Simulation summary

Compound; Space group; System; Functional; Distance from O to its farthest first-shell neighbor [Å]; Volume change [%]
RuOCl2; Immm, orthorhombic; pressure: 6 GPa; r2SCAN+D3(BJ); 1.810; -11.48